At the DD-r2SCAN level, a Fe(Ge) center in argutite (germanium dioxide) (lowest-energy configuration for each charge state) (remark: not checked against measurements) shows a trap level Et − Ev (+/0) of 0.69 eV, a pressure coefficient of the energy separation from the VBM up to the (+1/0) level of -7 meV/GPa and a pressure coefficient of EC − ε(+1/0) of 59 meV/GPa.
At the HSE06 on r2SCAN geometries level, an O atom (bonded to 3 Ga; 2.33 Å from the defect) at an O vacancy (charge +2; the missing O was bonded to 3 Ga; nearest metals Ga at 1.9 Å, Ga at 2.4 Å, Ga at 2.7 Å, Ga at 3.0 Å and Ga at 3.2 Å) in non-crystalline Ga2O3 (remark: such values missed their lab check; a learned potential made the glass) shows a C_Q (e²qQ/h) of ¹⁷O of 6.27 MHz.
According to GGA-PBEsol, La/Sc co-substituted Sr4Ti3O10 (Ruddlesden-Popper phase, 1 La replacing Sr and 1 Sc replacing Ti in 2 f.u.) (most stable configuration found, zero-stress relaxation, SG P1, axes a ≤ b as in the ideal Ruddlesden-Popper cell) (remark: not checked against measurements; the Ruddlesden-Popper cell can't hold tilts that may lower it; includes local shifts around the defects) has a site-averaged Ti polar displacement δa of 0.006 Å, an average polar displacement of Ti along b of 0.016 Å and an average Ti polar off-centering along c of 0.029 Å.
According to rev-vdW-DF2, an ordered monolayer of the sulfonic acid C6H6O3S (R-SO3H → RSO3* + ½ H2, R = phenyl) on Ru(0001) (clean surface) (molecules packed at 4.54 per nm², 2 to a cell) has an average number of bonds to the surface of 3 per molecule and a bond length ⟨r(O_mol–Ru_surf)⟩ of 2.20 Å.
According to rev-vdW-DF2//r2SCAN+rVV10, the removal of one surface atom as CF4(g) on 4H-SiC(000-1):H (1 ML H on the top C layer) after substitution of 9.2 H nm⁻² by F (0.98 nm² surface cell) (remark: not checked against measurements; a rebuilt layer, which a real surface needn't reach; an upper bound; on the hexagonally stacked one of this polytype's two terraces; this coverage is unstable against its neighbours, or a lower structure was missed) has a ΔE_rem (minimum over sites found, any ligands supplied by the surface) of 13.32 eV.
At the r2SCAN-D4//ωB97X-D3(BJ) level, gas-phase CoCl2 + CH3CH(CH3)OH ⟶ Co(CH3CH(CH3)O)Cl + HCl (remark: the same calculation in ωB97M-V missed its lab check on transition metals' reaction enthalpies) shows a ΔrH(298 K) of 43.6 kJ mol⁻¹.
According to r2SCAN with semicore states, a Ga atom (bonded to 4 O at 1.86 to 1.89 Å) (the higher in coupling of 2 such) in amorphous In-Ga mixed oxide with a molar In-to-Ga ratio of 1:1 (quenched sample no. 5, free of defects) (remark: such values missed their lab check; a learned potential made the glass) has a ⁷¹Ga C_Q of -12.4 MHz.
According to r2SCAN-D4//rev-vdW-DF2, solid Hf2(C6H15NSi)2(NMe2)4 (C6H15NSi has SMILES CC[Si]([N-2])(CC)CC) (molecular crystal, space group P21/c, 2 formula units per primitive cell, hypothetical packing copied from the Ti analogue) (remark: the same calculation in rev-vdW-DF2 missed its lab check on differences between like compounds; melting and decomposition are ignored; this method overstates metal-organics' vapor pressures, on average over tenfold) has a decadic logarithm of the saturation pressure p_sat in Pa at 25 °C of -3.0, a decadic logarithm of the saturation pressure p_sat in Pa at 125 °C of 2.9, a decadic logarithm of the saturation pressure p_sat in Pa at 175 °C of 4.8, a decadic logarithm of the saturation pressure p_sat in Pa at 225 °C of 6.3 and a temperature giving 1 Torr saturation vapor pressure over the solid of 382 K.